Simulation summary

## MgCu2 [Fd-3m, cubic]
DFT-r2SCAN results
longitudinal sound velocity: 5.15 km/s
S-wave velocity VS: 2.62 km/s
T_Debye: 362 K
experiment: Debye temperature = 336 K (C15, from elastic constants)

## body-centered cubic metallic lithium
rev-vdW-DF2 results
longitudinal sound velocity: 5.86 km/s
S-wave velocity VS: 2.77 km/s
T_Debye: 299 K
experiment: longitudinal speed of sound = 6030 m/s (bcc, 293 K), transverse speed of sound = 2820 m/s (β (bcc, A2)), Debye temperature = 344 K (calorimetric, limit T to 0 K)

## LaAuSb2 [P4/nmm]
revPBE+D3 results
longitudinal sound velocity: 3.60 km/s
S-wave velocity VS: 1.94 km/s
T_Debye: 219 K